DFT results

formula & space group & theory & result \\
\hline
TlSbO$_{3}$ & R-3 & derived from G0W0@r2SCAN (with r2SCAN's spin-orbit coupling added) & calculated absolute deviation of the G0W0 bandgap with spin-orbit coupling from 2.3 eV 2.14 eV \\
Ca3In & Fm-3m & r2SCAN, from the optical spectrum & plasma frequency of the Drude term 3.32 eV \\